{"compound": "triclinic C22H18CuLu2N2O18", "space_group": "P-1", "method": "r2SCAN+rVV10", "mean Bader charge (N) [e]": -1.33, "mean Bader charge (H) [e]": 0.21, "mean Bader charge (Lu) [e]": 2.31, "mean Bader charge (Cu) [e]": 1.20, "mean Bader charge (C) [e]": 0.72, "mean Bader charge (O) [e]": -1.27}
{"compound": "tetragonal Sc5Ni2Sb (scandium nickel antimonide)", "space_group": "I4/mcm", "method": "DFT (r2SCAN)", "mean Bader charge (Sc) [e]": 1.30, "mean Bader charge (Ni) [e]": -2.14, "mean Bader charge (Sb) [e]": -2.22}
{"compound": "tetragonal Hf2Ni2GaSb (hafnium nickel gallium antimonide)", "space_group": "I-42d", "method": "DFT (r2SCAN)", "mean Bader charge (Hf) [e]": 1.62, "mean Bader charge (Ni) [e]": -1.15, "mean Bader charge (Ga) [e]": -0.35, "mean Bader charge (Sb) [e]": -0.58}
{"compound": "rhombohedral Zr3VS8 (zirconium vanadium sulfide)", "space_group": "R-3m", "method": "r2SCAN+rVV10", "mean Bader charge (Zr) [e]": 2.17, "mean Bader charge (V) [e]": 1.66, "mean Bader charge (S) [e]": -1.02}
{"compound": "Ba2MgSnS5", "space_group": "Cmc21", "method": "r2SCAN+rVV10", "mean Bader charge (Ba) [e]": 1.48, "mean Bader charge (Mg) [e]": 1.69, "mean Bader charge (Sn) [e]": 1.57, "mean Bader charge (S) [e]": -1.24}
{"compound": "tetragonal SrLa2Se4 (strontium lanthanum selenide)", "space_group": "I-42d", "method": "r2SCAN+rVV10", "mean Bader charge (Sr) [e]": 1.49, "mean Bader charge (La) [e]": 1.83, "mean Bader charge (Se) [e]": -1.29}
{"compound": "cubic Ni3Te4 (nickel telluride)", "space_group": "Fd-3m", "method": "DFT (r2SCAN)", "mean Bader charge (Ni) [e]": 0.08, "mean Bader charge (Te) [e]": -0.06}
{"compound": "orthorhombic Zr2TiN (zirconium titanium nitride)", "space_group": "Immm", "method": "DFT (r2SCAN)", "mean Bader charge (Zr) [e]": 0.79, "mean Bader charge (Ti) [e]": 0.52, "mean Bader charge (N) [e]": -2.11}
{"compound": "hexagonal Sc-Nb-Rh compound ScNbRh6", "space_group": "P-6m2", "method": "DFT (r2SCAN)", "mean Bader charge (Sc) [e]": 1.61, "mean Bader charge (Nb) [e]": 1.47, "mean Bader charge (Rh) [e]": -0.51}
{"compound": "orthorhombic C4H10O2SSn", "space_group": "Pnma", "method": "r2SCAN+rVV10", "mean Bader charge (Sn) [e]": 1.87, "mean Bader charge (H) [e]": 0.04, "mean Bader charge (C) [e]": 0.18, "mean Bader charge (O) [e]": -1.28, "mean Bader charge (S) [e]": -0.46}
{"compound": "orthorhombic Ba4Zn3Si (barium zinc silicide)", "space_group": "Pmm2", "method": "DFT (r2SCAN)", "mean Bader charge (Ba) [e]": 1.01, "mean Bader charge (Zn) [e]": -0.89, "mean Bader charge (Si) [e]": -1.35}
{"compound": "AuSnSe4", "space_group": "C2/m", "method": "r2SCAN+rVV10", "mean Bader charge (Au) [e]": 0.14, "mean Bader charge (Sn) [e]": 1.31, "mean Bader charge (Se) [e]": -0.36}